Within ωB97M-V/SMD//B3LYP-D4, the intermediate of the aqueous AlCl2(H2O)-AsH2 + OH⁻ reaction (Al–As cleavage, AlAs cluster model) (3 further explicit waters, etchant at 1 mol/L, hydrolysis; at this point: with the bond broken and no new group other than water on the metal) is found to have an IAO net charge q(Al) of the central atom of 1.25 e and an IAO charge on the leaving As of -0.61 e.